When a neutral Pd vacancy in NaLuPd6O8 [Pm-3] (32-atom cell, from the pure elements) is calculated with mBEEF (remark: doubtful: it includes the strain energy of another functional's geometry), the energy of formation is 1.02 eV.
We ran r²SCAN on the (100) LaIrSn$_3$ surface [I4mm, tetragonal] (4.8 Å thin film) and found that its mean nearest-neighbor separation is 2.744 Å, its extent of the slab's atomic coordinates along the surface normal is 3.895 Å and its smallest interatomic separation is 2.614 Å.